First-principles data

rhombohedral ordered Cd₀.₄Zn₀.₆S₀.₄Te₀.₆ (R3m, no. 160), neutral sulfur vacancy (next to 1 Cd and 3 Zn), 30-atom cell, chemical potentials of the pure elements by r²SCAN => formation enthalpy 2.72 eV
rhombohedral La-Ir-Co-Al compound LaIr₂CoAl₄ (R3̄m, no. 166), neutral aluminum vacancy (13-fold site), 32-atom cell, chemical potentials of the pure elements by GGA-PBEsol => formation enthalpy 3.69 eV